Cu3VSe3S (R3m) was studied in LDA (remark: doubtful: it includes the strain energy of another functional's geometry), where its energy relative to the composition-weighted average of Cu₃VSe₄ and Cu₃VS₄ in their P-43m forms equals -2.740 meV per atom.